Compound	Symmetry	Method	Result
La2Pt2In	P4/mbm	r2SCAN	calculated density 10.49 g/cm^3; cohesion energy 5.49 eV per atom; total density of states (TDOS) at E$_F$ 0.607 per eV per atom
PtGaSi	R-3m	r2SCAN	net magnetic moment μ 0.00 μB per atom
Si: the Si(001) surface with 1 B and 3 Ge added, and 1 Si removed, structure e29851	-	PBEsol	E − E$_{initial}$ -0.83 eV
TiN: the TiN(001) surface with 1 N, 1 O and 2 H added, structure c8e6b6	-	PBEsol	E − E$_{initial}$ -0.45 eV